Simulation summary

Task: estimate the r²SCAN on r²SCAN+rVV10 geometries result for a Ta atom (in Cl4Ta; bonded to 4 Cl, and to Ta of the surface) of the adsorbed product of the step TaCl5 → TaCl4* + Cl* on bare Ta(110) (coverage 0.81 per nm²) (remark: the product may have lower forms).
Answer: Bader charge of Ta (ground state) 1.23 e, Bader charge of Ta (with the core hole, counting its charge) 0.74 e and adsorbate's gain of Bader electrons with the core hole (which overstates the charge transfer) 1.33

Task: estimate the DFT-r2SCAN result for an extra Ta atom in amorphous Pd80Si20 (relaxed from the largest voids, mean over sites) (remark: a learned potential made the glass).
Answer: Bader charge of Ta (at rest) 1.64 e, Bader volume of Ta (at rest) 12.7 Å³, magnetic moment of Ta (at rest) 0 μB and distance from Ta to its nearest atom (at rest) 2.50 Å